Simulation summary

We ran rev-vdW-DF2 on the reaction N2H4* + CH3O* → CH3OH* + NH2NH* on N-terminated ε-TaN(10-11) and found that its N-H distance in the transition state (breaking bond) is 1.31 Å, its H-O distance in the transition state (forming bond) is 1.25 Å, its magnitude of the transition state's imaginary frequency (rigid slab) is 1108 cm-1, its net Bader charge on the adsorbate in the transition state is -0.63 e and its zero-point correction to the forward barrier is -0.16 eV. We ran rev-vdW-DF2 on N2H4* + I* → NH2NH* + HI* on Mo(111) and found that its N-H distance in the transition state (breaking bond) is 3.00 Å, its H-I distance in the transition state (forming bond) is 1.73 Å, its magnitude of the transition state's imaginary frequency (rigid slab) is 67 cm-1, its net Bader charge on the adsorbate in the transition state is -0.54 e and its zero-point correction to the forward barrier is -0.23 eV. We ran rev-vdW-DF2 on O* + NH3* → OH* + NH2* on Al-terminated Al3Ta(110) and found that its N-H distance in the transition state (breaking bond) is 1.43 Å, its H-O distance in the transition state (forming bond) is 1.17 Å, its magnitude of the transition state's imaginary frequency (rigid slab) is 807 cm-1, its net Bader charge on the adsorbate in the transition state is -1.76 e and its zero-point correction to the forward barrier is -0.14 eV. When the reaction Ti(NH)Br2* → TiNBr2* + H* on N/Ti-terminated TiN(100) is calculated with rev-vdW-DF2, the N-H distance in the transition state (breaking bond) is 1.36 Å, the magnitude of the transition state's imaginary frequency (rigid slab) is 1418 cm-1, the net Bader charge on the adsorbate in the transition state is -0.42 e and the zero-point correction to the forward barrier is -0.10 eV. When the splitting of surface-bound Mo(NH2)Br3 into surface-bound Mo(NH)Br3 and one hydrogen adatom on the (001) face of beta-Mo2N terminated by molybdenum and nitrogen is calculated with rev-vdW-DF2, the N-H distance in the transition state (breaking bond) is 1.45 Å, the magnitude of the transition state's imaginary frequency (rigid slab) is 1343 cm-1, the net Bader charge on the adsorbate in the transition state is -1.22 e and the zero-point correction to the forward barrier is -0.22 eV. We ran rev-vdW-DF2 on the reaction HMe-amd* → Me-amd* + H* on Si-terminated MnP-type RhSi(011) (axes b < a < c) (HMe-amd: N,N'-dimethylacetamidine, Me-amd: N,N'-dimethylacetamidinate) and found that its N-H distance in the transition state (breaking bond) is 1.44 Å, its magnitude of the transition state's imaginary frequency (rigid slab) is 1037 cm-1, its net Bader charge on the adsorbate in the transition state is -0.39 e and its zero-point correction to the forward barrier is -0.19 eV. We ran rev-vdW-DF2 on the H-transfer step from adsorbed CNH2 to the W(110) surface, CNH2* → CNH* + H* and found that its N-H distance in the transition state (breaking bond) is 1.41 Å, its magnitude of the transition state's imaginary frequency (rigid slab) is 1418 cm-1, its net Bader charge on the adsorbate in the transition state is -1.03 e and its zero-point correction to the forward barrier is -0.24 eV. When H atom transfer from adsorbed NH2 to the Si-terminated CoSi2(111) surface, leaving NH* is calculated with rev-vdW-DF2, the N-H distance in the transition state (breaking bond) is 1.63 Å, the magnitude of the transition state's imaginary frequency (rigid slab) is 871 cm-1, the net Bader charge on the adsorbate in the transition state is -1.22 e and the zero-point correction to the forward barrier is -0.21 eV. We ran rev-vdW-DF2 on CH3NH2(ads) → CH3NH(ads) + H(ads) on Si-terminated tetragonal MoSi2(112) and found that its N-H distance in the transition state (breaking bond) is 1.50 Å, its magnitude of the transition state's imaginary frequency (rigid slab) is 1125 cm-1, its net Bader charge on the adsorbate in the transition state is -0.59 e and its zero-point correction to the forward barrier is -0.22 eV. When F* + NH3* → HF* + NH2* on Si-terminated TaSi2(10-12) is calculated with rev-vdW-DF2 (remark: the saddle is mainly another motion than the bond's breaking), the N-H distance in the transition state (breaking bond) is 1.59 Å, the H-F distance in the transition state (forming bond) is 1.00 Å, the magnitude of the transition state's imaginary frequency (rigid slab) is 49 cm-1, the net Bader charge on the adsorbate in the transition state is -0.80 e and the zero-point correction to the forward barrier is -0.09 eV. We ran rev-vdW-DF2 on O* + NH3* → OH* + NH2* on Si-terminated NbSi2(10-12) (remark: the barrier may be too low, as DFT didn't follow the whole path) and found that its N-H distance in the transition state (breaking bond) is 1.40 Å, its H-O distance in the transition state (forming bond) is 1.16 Å, its magnitude of the transition state's imaginary frequency (rigid slab) is 621 cm-1, its net Bader charge on the adsorbate in the transition state is -1.53 e and its zero-point correction to the forward barrier is -0.13 eV. When the reaction CHNH* → HCN* + H* on Si-terminated tetragonal WSi2(112) is calculated with rev-vdW-DF2, the N-H distance in the transition state (breaking bond) is 1.47 Å, the magnitude of the transition state's imaginary frequency (rigid slab) is 1290 cm-1, the net Bader charge on the adsorbate in the transition state is -1.38 e and the zero-point correction to the forward barrier is -0.19 eV. We ran rev-vdW-DF2 on CH3NH* → CH3N* + H* on Al/Co-terminated CoAl(110) and found that its N-H distance in the transition state (breaking bond) is 1.39 Å, its magnitude of the transition state's imaginary frequency (rigid slab) is 950 cm-1, its net Bader charge on the adsorbate in the transition state is -0.85 e and its zero-point correction to the forward barrier is -0.16 eV. We ran rev-vdW-DF2 on NH3* + O* → NH2* + OH* on Ru/Si-terminated CsCl-type RuSi(110) and found that its N-H distance in the transition state (breaking bond) is 1.41 Å, its H-O distance in the transition state (forming bond) is 1.14 Å, its magnitude of the transition state's imaginary frequency (rigid slab) is 473 cm-1, its net Bader charge on the adsorbate in the transition state is -1.46 e and its zero-point correction to the forward barrier is -0.13 eV. We ran rev-vdW-DF2 on the H-transfer step from adsorbed CNH to the Ru(10-11) surface, CNH* → CN* + H* and found that its N-H distance in the transition state (breaking bond) is 1.48 Å, its magnitude of the transition state's imaginary frequency (rigid slab) is 1136 cm-1, its net Bader charge on the adsorbate in the transition state is -0.78 e and its zero-point correction to the forward barrier is -0.16 eV. When the surface reaction CNH* → CN* + H* on the Ni-terminated δ-Ni2Si(100) surface (axes b < a < c) is calculated with rev-vdW-DF2, the N-H distance in the transition state (breaking bond) is 1.41 Å, the magnitude of the transition state's imaginary frequency (rigid slab) is 1154 cm-1, the net Bader charge on the adsorbate in the transition state is -0.48 e and the zero-point correction to the forward barrier is -0.16 eV.